Simulation summary

transition-state theory on rev-vdW-DF2//r²SCAN+rVV10 gives the reaction O-H* + HfCl4 → O-HfCl3* + HCl at a full inhibitor layer of butanoic acid (bound by nPrCOOH + OH* → C4H7O2* + H2O; 3.4 per nm²), less one molecule per cell, on amorphous SiO2 with 4.1 OH per nm² (1.45 nm² cell, gas at 10 Pa) (remark: not checked against measurements; an unconfirmed saddle; one patch of a glass that a learned potential made; the slab has a lower form; with estimated vibrations) a Arrhenius activation energy of the reaction from the adsorbed state (250 °C) of 0.58 eV, a log10 of the rate constant of the reaction from the adsorbed state in s⁻¹ (250 °C) of 7.5 and a log10 of the reaction probability per collision (250 °C) of 0.0.